Calculated properties

[HISS] Zn4Hg4TeSSe6 (space group Pm): volume = 26.0 Å³/atom
[DFT (r2SCAN)] Cu3Ag3Sn2Sb2 (space group Pm, no. 6): volume = 19.6 Å³/atom
[DFT (PBEsol)] Mn2TiSe4 (space group P-1): volume = 18.4 Å³/atom
[MACE-MPA-0 (machine-learned potential)] Mg6TlIn3Ga6 (space group C2): volume = 21.7 Å³/atom